First-principles data

With DFT-HSE06, we obtain for H interstitial near the Ge(111) interface with GeO2 (1.2 Å inside a-GeO2 from interface 1, O coordination number 1 (q = +1) and 1 (q = -1)) (remark: one site in one model; a metastable level; the H stays a proton, with its electrons on the stack's own atoms; this method missed its lab check) a thermodynamic charge-state transition energy (+1/0) from the top of the germanium valence band of 0.67 eV, a distance of the (+1/0) trap level below EC of Ge of 0.00 eV, a (+1/0) charge transition level above the VBM of amorphous GeO2 of 4.00 eV, a (+1/0) charge transition level below the CBM of amorphous GeO2 of 1.19 eV, a thermodynamic charge-state transition energy (0/-1) from the top of the germanium valence band of 0.44 eV and a distance of the (0/-1) trap level below EC of Ge of 0.23 eV.